| compound | case | functional | remark | ⁷¹Ga quadrupolar coupling constant C_Q [MHz] |
|---|---|---|---|---|
| a-InGaZnO4 (cooling rate 3 K/ps) | Ga atom (bonded to 4 O; 3.03 Å from the defect) (the lower in coupling of 2 such) at an O vacancy (charge +2; the missing O was bonded to 1 In, 1 Ga and 1 Zn; nearest metals Zn at 2.3 Å, Zn at 2.8 Å, Ga at 3.0 Å, Ga at 3.0 Å and In at 3.2 Å) | LAK on r²SCAN geometries | such values missed their lab check; a learned potential made the glass | 10.9 |